Compound & Space group & Case & Method & Remark & Conduction-band effective mass [m_0] & experiment \\
\hline
2H-WS₂ & P6₃/mmc, hexagonal & +2.4% [11-20]/[1-100] shear strain & rev-vdW-DF2 & doubtful & 0.53 & - \\
hexagonal diamond Si & P6₃/mmc, hexagonal & - & HSE & - & 0.27 & Si (phase not stated): electron mass = 0.19 m_e (lowest value of the anisotropic mass) \\
CaIn2SrCl6 & R3 & - & LDA & - & 0.78 & - \\
CaSnC₂O₆ & R-3, rhombohedral & (0001) in-plane biaxial strain of +1.5% & GGA-PBEsol & - & 1.16 & - \\